Calculated properties

1. MoF6 adsorbed on fluorinated bixbyite In2O3(111), with 3.4 bridging F per nm², coverage 0.56 per nm², reacted: split into MoOF5 (with O from the surface, on In) and F (on In), 1 Mo-F bond opened: rev-vdW-DF2//r2SCAN+rVV10 (remark: not checked against measurements; other products may be lower) reactive chemisorption energy, gas-phase reference (negative = exothermic) -1.95 eV